## CdHg$_3$STe$_3$ [Amm2, #38], biaxial ε$_∥$ = +1.6%, (001) plane
AM05 results
volume: 34 Å³/atom

## WTeCl$_4$ [P$\bar{1}$, #2]
rVV10 results
volume: 28 Å³/atom

## Pb2SeTe [I-42d]
DFT-PBEsol results
volume: 43 Å³/atom

## MgHgS$_2$ (magnesium mercury sulfide) [R$\bar{3}$m, #166], under 4 GPa
PET-MAD-S 1.6+D3(BJ) (machine-learned potential) results
volume: 22 Å³/atom